Simulation summary

bare TiN(100), C atom (bonded to 2 F and C, and to Ti of the surface; one of 2 alike) of intact adsorbed hexafluorobutadiene, coverage 0.86 per nm²; r2SCAN on r2SCAN+rVV10 geometries (remark: partly dissociated, with a bond stretched by over 18%; at best metastable, as a reacted form is lower); Q_Bader of C (ground state) 0.65 e; Bader charge on C in the core-hole state, including the charge of the hole -0.04 e; adsorbate's uptake of Bader electrons in response to core ionisation (overstates the charge transfer) 0.90
am-HfO2 with a surface OH concentration of 6.7 per nm², C atom (bonded to 2 O and C) of intact adsorbed EtCOOH, at a coverage of 0.84/nm²; r2SCAN on r2SCAN+rVV10 geometries (remark: one small patch, and a learned potential made the glass); Q_Bader of C (ground state) 1.62 e
am-Al2O3 with a surface OH concentration of 7.2 per nm², C atom (bonded to 3 H and C; 0.6 Å above the adsorbate-free surface's top heavy atom) of intact adsorbed acetylacetone (enol), at a coverage of 0.90/nm²; r2SCAN on r2SCAN+rVV10 geometries (remark: one small patch, and a learned potential made the glass; the surface is metastable, as it has a lower form); Q_Bader of C (ground state) -0.01 e; Bader charge on C in the core-hole state, including the charge of the hole -1.16 e; adsorbate's uptake of Bader electrons in response to core ionisation (overstates the charge transfer) 0.10
hydroxylated α-cristobalite SiO2(101) (single silanols, 4.9 OH/nm²), C atom (in a molecule with no bond to the surface; bonded to 3 H and N; one of 4 alike) of intact adsorbed Hf(NEtMe)4, at a coverage of 0.61/nm²; r2SCAN on r2SCAN+rVV10 geometries (remark: at best metastable, as a reacted form is lower); Q_Bader of C (ground state) 0.33 e; Bader charge on C in the core-hole state, including the charge of the hole -0.74 e; adsorbate's uptake of Bader electrons in response to core ionisation (overstates the charge transfer) 0.05; difference between the highest and lowest initial-state C 1s shifts of like atoms 0.37 eV
clean Cu(111), C atom (in CH3; bonded to 3 H, and to 3 Cu of the surface; one of 2 alike) of reacted InMe3 (split into CH3In (on Cu) and 2 × CH3 (on Cu)), at a coverage of 1.14/nm²; r2SCAN on r2SCAN+rVV10 geometries (remark: other products may be lower); Q_Bader of C (ground state) -0.41 e; Bader charge on C in the core-hole state, including the charge of the hole -1.20 e; adsorbate's uptake of Bader electrons in response to core ionisation (overstates the charge transfer) 0.67
Mo(110) slab with a p(2×1) array of O adatoms in threefold-coordinated hollows (½ monolayer), C atom (in C9H17N2Zr; bonded to H, 2 C and Zr; one of 5 alike) of reacted ZrCp(NMe2)3 (split into C9H17N2Zr (on Mo and O) and C2H6N (on Mo)), at a coverage of 0.89/nm²; r2SCAN on r2SCAN+rVV10 geometries (remark: other products may be lower); Q_Bader of C (ground state) -0.22 e; Bader charge on C in the core-hole state, including the charge of the hole -1.30 e; adsorbate's uptake of Bader electrons in response to core ionisation (overstates the charge transfer) 0.65; difference between the highest and lowest initial-state C 1s shifts of like atoms 0.11 eV
gaseous (N,N'-diisopropylacetamidinato)copper dimer ([Cu(iPr-amd)]2), C atom (bonded to 3 H and C; C-C 1.51 Å; one of 2 alike), isolated molecular species; r2SCAN on r2SCAN+rVV10 geometries; Q_Bader of C (ground state) 0.07 e; Bader charge on C in the core-hole state, including the charge of the hole -1.09 e
h-BN (P63/mmc), C on B's site, at the measured lattice, charge +1, atom: C with 3 N at 1.37 Å, part of the defect; r2SCAN meta-GGA; QTAIM atomic charge of C in the ground state 1.65 e
bare Ru(0001), C atom (bonded to 3 H and Si; one of 3 alike) of intact adsorbed trimethyl(pyrrolidino)silane, coverage 0.99 per nm²; r2SCAN on r2SCAN+rVV10 geometries (remark: the hole is probably overscreened in this small cell; a charge-transfer final state, so the main line may lie higher); Bader charge on C in the core-hole state, including the charge of the hole -1.40 e; adsorbate's uptake of Bader electrons in response to core ionisation (overstates the charge transfer) 0.57
dititanium nitride (P42/mnm), C in an interstitial position (C_i), most stable site, C takes a site of N and pushes that atom out, C next to 6 Ti, host N displaced off the lattice sites; r2SCAN meta-GGA; Bader charge on C -2.27 e; Bader atomic volume of carbon 14.0 Å³
(0001)-oriented 4H-SiC with a single OH attached to every outermost silicon atom, C atom (bonded to 2 H, C and Al; one of 3 alike) of intact adsorbed AlEt3, at a coverage of 1.02/nm²; r2SCAN on r2SCAN+rVV10 geometries (remark: an idealized termination); Q_Bader of C (ground state) -0.60 e; Bader charge on C in the core-hole state, including the charge of the hole -1.29 e; adsorbate's uptake of Bader electrons in response to core ionisation (overstates the charge transfer) 0.08; difference between the highest and lowest initial-state C 1s shifts of like atoms 0.33 eV
clean W(110), C atom (in C5MoO5; bonded to O and Mo, and to 3 W of the surface; C-O 1.31 Å, C-Mo 2.17 Å, C-surface W 2.20 to 2.32 Å) of the adsorbed product of the step Mo(CO)6 → Mo(CO)5* + CO*, at a coverage of 0.88/nm²; r2SCAN on r2SCAN+rVV10 geometries (remark: the product may have lower forms); Q_Bader of C (ground state) -0.13 e; Bader charge on C in the core-hole state, including the charge of the hole -0.70 e; adsorbate's uptake of Bader electrons in response to core ionisation (overstates the charge transfer) 1.09
clean hexagonal La2O3(0001), C atom (in C2H6N; bonded to 3 H and N) of the adsorbed product of the step SiMe3(NMe2) → SiMe3* + NMe2*, at a coverage of 0.83/nm²; r2SCAN on r2SCAN+rVV10 geometries (remark: the product may have lower forms); Q_Bader of C (ground state) 0.39 e
bare a-InGaZnO4, C atom (bonded to H and 2 C; one of 3 alike) of intact adsorbed pyridine, at a coverage of 0.86/nm²; r2SCAN on r2SCAN+rVV10 geometries (remark: one small patch, and a learned potential made the glass); Q_Bader of C (ground state) -0.09 e; Bader charge on C in the core-hole state, including the charge of the hole -1.24 e; adsorbate's uptake of Bader electrons in response to core ionisation (overstates the charge transfer) 0.13; difference between the highest and lowest initial-state C 1s shifts of like atoms 0.39 eV
clean Rh(111), C atom (bonded to 3 H and N; one of 6 alike) of intact adsorbed HfCp(NMe2)3, at a coverage of 1.01/nm²; r2SCAN on r2SCAN+rVV10 geometries; Q_Bader of C (ground state) 0.28 e; Bader charge on C in the core-hole state, including the charge of the hole -0.78 e; adsorbate's uptake of Bader electrons in response to core ionisation (overstates the charge transfer) 0.60; difference between the highest and lowest initial-state C 1s shifts of like atoms 0.07 eV
(2×2)-O_fcc/Ir(111) at θ_O = 0.25, C atom (in C5H5; bonded to H and 2 C, and to Ir of the surface; one of 5 alike) of the adsorbed product of the step RuCp2 → Ru(C5H5)* + C5H5*, at a coverage of 0.98/nm²; r2SCAN on r2SCAN+rVV10 geometries (remark: the product may have lower forms); Q_Bader of C (ground state) -0.11 e; Bader charge on C in the core-hole state, including the charge of the hole -1.17 e; adsorbate's uptake of Bader electrons in response to core ionisation (overstates the charge transfer) 0.89; difference between the highest and lowest initial-state C 1s shifts of like atoms 0.45 eV
clean (110)-oriented RuAl surface, C atom (in C14H17Ru; bonded to 3 H and C; one of 2 alike) of reacted Ru(EtCp)2 (split into C14H17Ru (on Al and Ru) and H (on Ru)), at a coverage of 1.00/nm²; r2SCAN on r2SCAN+rVV10 geometries (remark: other products may be lower); Q_Bader of C (ground state) -0.03 e; difference between the highest and lowest initial-state C 1s shifts of like atoms 0.31 eV
clean Pt(111), C atom (in C9H9O3Ru; bonded to 2 H, C and Ru; C-C 1.43 Å, C-Ru 2.18 Å) of the adsorbed product of the step Ru(dmbd)(CO)3 → C9H9O3Ru* + H* (Ru(dmbd)(CO)3 dissociates at a C-H bond of one of the diene's methyls; dmbd = 2,3-dimethylbutadiene), at a coverage of 0.94/nm²; r2SCAN on r2SCAN+rVV10 geometries (remark: the program warned about the relaxation's electronic state; the product may have lower forms; a charge-transfer final state, so the main line may lie higher); Bader charge on C in the core-hole state, including the charge of the hole -1.17 e; adsorbate's uptake of Bader electrons in response to core ionisation (overstates the charge transfer) 0.84
adsorbate-free Si(100) with buckled Si-Si dimers in a p(2×2) arrangement, C atom (bonded to 3 F and C) of intact adsorbed CF3COOH, at a coverage of 0.85/nm²; r2SCAN on r2SCAN+rVV10 geometries (remark: at best metastable, as a reacted form is lower; less sure, as electrons probably drifted into a level that the hole pulls down); Bader charge on C in the core-hole state, including the charge of the hole 0.87 e; adsorbate's uptake of Bader electrons in response to core ionisation (overstates the charge transfer) 0.26
monoclinic HfO2(010) sandwiched between TiN(001) electrodes with an excess of 3.7 O atoms/nm², added C atom (bonded to 1 Ti at 1.88 Å and 3 Hf at 2.22 to 2.38 Å; 2.2 Å into the monoclinic HfO2(010) from the electrode's outer plane) at C on O's site (2.2 Å into the monoclinic HfO2(010) from the electrode's outer plane) in a stack; r2SCAN meta-GGA (remark: one small model of the interface); topological (Bader) charge of C in the ground state -1.78 e; on-site electron population difference, core-hole state minus ground state, in bands within ~1 eV of E_F 0.00
bare cubic TaN(100), distorted, C atom (bonded to 3 H and Al, and to Ta of the surface; one of 2 alike) of intact adsorbed AlMe3, coverage 0.65 per nm²; r2SCAN on r2SCAN+rVV10 geometries (remark: the thin slab distorts; the surface is metastable, as it has a lower form); Q_Bader of C (ground state) -0.70 e; Bader charge on C in the core-hole state, including the charge of the hole -1.41 e; adsorbate's uptake of Bader electrons in response to core ionisation (overstates the charge transfer) 0.38
gaseous N,N'-diisopropylformamidine (HiPr-fmd), C atom (bonded to H, N and 2 C; C-N 1.46 Å, C-C 1.52 to 1.53 Å), isolated molecule; r2SCAN on r2SCAN+rVV10 geometries; Q_Bader of C (ground state) 0.41 e; Bader charge on C in the core-hole state, including the charge of the hole -0.70 e
β-Si3N4(0001) (6.0 NH2/nm², 6.0 NH/nm²), C atom (in C5H7O2, which has no bond to the surface; bonded to H and 2 C) of reacted acetylacetone (enol) (split into C5H7O2 (with no bond to the surface) and H (on N)), at a coverage of 0.67/nm²; r2SCAN on r2SCAN+rVV10 geometries (remark: other products may be lower); Q_Bader of C (ground state) -0.04 e; Bader charge on C in the core-hole state, including the charge of the hole -1.24 e; adsorbate's uptake of Bader electrons in response to core ionisation (overstates the charge transfer) 0.09
bare (001) surface of C54-TiSi2, C atom (bonded to 2 H, O and C) of intact adsorbed EtOH, at a coverage of 0.64/nm²; r2SCAN on r2SCAN+rVV10 geometries (remark: the thin slab distorts; the surface is metastable, as it has a lower form); Q_Bader of C (ground state) 0.47 e; Bader charge on C in the core-hole state, including the charge of the hole -0.61 e; adsorbate's uptake of Bader electrons in response to core ionisation (overstates the charge transfer) 0.47
hydroxylated anatase TiO2(001) surface (4.7 terminal OH/nm²), C atom (in C6H15O3Ti; bonded to H, O and 2 C; one of 2 alike) of the adsorbed product of the step O-Ti(OiPr)3* + H2O → O-Ti(OH)(OiPr)2* + iPrOH (earlier: Ti(OiPr)4 binds at O-H and loses OiPr as iPrOH), at a coverage of 0.78/nm²; r2SCAN on r2SCAN+rVV10 geometries (remark: the real surface's full reconstruction is left out; the product may have lower forms); Q_Bader of C (ground state) 0.48 e; Bader charge on C in the core-hole state, including the charge of the hole -0.59 e; adsorbate's uptake of Bader electrons in response to core ionisation (overstates the charge transfer) 0.20; difference between the highest and lowest initial-state C 1s shifts of like atoms 0.05 eV
gaseous pentaethoxoniobium (Nb(OEt)5), C atom (bonded to 3 H and C; one of 5 alike), isolated molecular species; r2SCAN on r2SCAN+rVV10 geometries; Q_Bader of C (ground state) 0.02 e; Bader charge on C in the core-hole state, including the charge of the hole -1.10 e; difference between the highest and lowest initial-state C 1s shifts of like atoms 0.14 eV